Ba2Pd5In3 (space group Ibam) by DFT (r2SCAN) -> Ba 5p orbital occupancy per atom 5.9, centroid of the occupied Ba 5p PDOS (E_F = 0) -13.55 eV, Pd 4d orbital occupancy per atom 9.5, centroid of the occupied Pd 4d PDOS (E_F = 0) -2.72 eV, In 5s orbital occupancy per atom 1.3, centroid of the occupied In 5s PDOS (E_F = 0) -5.63 eV
CsK₂TlBr₄ (space group P2/m) by r2SCAN+rVV10 -> Cs 5p orbital occupancy per atom 6.0, normalized first moment of the occupied Cs 5p projected density of states about the VBM -6.70 eV, K 3p orbital occupancy per atom 6.0, normalized first moment of the occupied K 3p projected density of states about the VBM -11.99 eV, Tl 6s orbital occupancy per atom 1.9, normalized first moment of the occupied Tl 6s projected density of states about the VBM -3.34 eV
Ga2CrSbO8 (space group Cmmm) by r2SCAN+U -> Ga 4s orbital occupancy per atom 0.5, normalized first moment of the occupied Ga 4s projected density of states about the VBM -6.33 eV, Ga 4p orbital occupancy per atom 0.7, normalized first moment of the occupied Ga 4p projected density of states about the VBM -4.26 eV, Cr 3d orbital occupancy per atom 3.9, normalized first moment of the occupied Cr 3d projected density of states about the VBM -3.71 eV
Ni₂InSn (space group Pmmn) by DFT (r2SCAN) -> Sn 5s orbital occupancy per atom 1.5, centroid of the occupied Sn 5s PDOS (E_F = 0) -7.40 eV, Sn 5p orbital occupancy per atom 2.7, centroid of the occupied Sn 5p PDOS (E_F = 0) -3.32 eV
Na₄AgAuAs₂ (space group C2/m) by DFT (r2SCAN) -> Ag 4d orbital occupancy per atom 9.8, normalized first moment of the occupied Ag 4d projected density of states about the VBM -4.44 eV, Au 5d orbital occupancy per atom 9.7, normalized first moment of the occupied Au 5d projected density of states about the VBM -4.12 eV, As 4s orbital occupancy per atom 1.8, normalized first moment of the occupied As 4s projected density of states about the VBM -10.13 eV
Ta₄Nb₂Ge₃C₃ (space group C2/c) by DFT (r2SCAN) -> Ge 4p orbital occupancy per atom 2.8, centroid of the occupied Ge 4p PDOS (E_F = 0) -3.44 eV, C 2p orbital occupancy per atom 3.2, centroid of the occupied C 2p PDOS (E_F = 0) -5.02 eV
NpAsP (space group P4/nmm) by DFT (r2SCAN) -> Np 6d orbital occupancy per atom 2.6, Np 5f orbital occupancy per atom 4.0, centroid of the occupied Np 5f PDOS (E_F = 0) -1.01 eV, As 4s orbital occupancy per atom 1.6, centroid of the occupied As 4s PDOS (E_F = 0) -10.61 eV, As 4p orbital occupancy per atom 3.2
C₁₆H₈Cl₂Cu₂N₄O₂ (space group P1̄) by r2SCAN+rVV10 -> Cu 3d orbital occupancy per atom 9.7, normalized first moment of the occupied Cu 3d projected density of states about the VBM -1.00 eV, C 2p orbital occupancy per atom 2.4, normalized first moment of the occupied C 2p projected density of states about the VBM -6.39 eV, O 2p orbital occupancy per atom 4.6, normalized first moment of the occupied O 2p projected density of states about the VBM -4.71 eV
HfZrTiNi3PdAs4 (space group Pm) by DFT (r2SCAN) -> Ni 3d orbital occupancy per atom 8.9, centroid of the occupied Ni 3d PDOS (E_F = 0) -2.21 eV, Pd 4d orbital occupancy per atom 9.1, centroid of the occupied Pd 4d PDOS (E_F = 0) -3.92 eV, As 4s orbital occupancy per atom 1.6, centroid of the occupied As 4s PDOS (E_F = 0) -12.21 eV
Li₂CN₂ (lithium cyanamide) (space group I4/mmm) by DFT (r2SCAN) -> C 2p orbital occupancy per atom 1.9, normalized first moment of the occupied C 2p projected density of states about the VBM -4.63 eV, N 2p orbital occupancy per atom 4.2, normalized first moment of the occupied N 2p projected density of states about the VBM -3.02 eV
NiAuSn (space group F4̄3m) by DFT (r2SCAN) -> Sn 5p orbital occupancy per atom 2.8, centroid of the occupied Sn 5p PDOS (E_F = 0) -3.62 eV
AgSnSeF (space group P4/nmm) by DFT (r2SCAN) -> Ag 4d orbital occupancy per atom 9.8, normalized first moment of the occupied Ag 4d projected density of states about the VBM -4.09 eV, Sn 5s orbital occupancy per atom 1.9, normalized first moment of the occupied Sn 5s projected density of states about the VBM -5.56 eV, Sn 5p orbital occupancy per atom 1.0, normalized first moment of the occupied Sn 5p projected density of states about the VBM -4.35 eV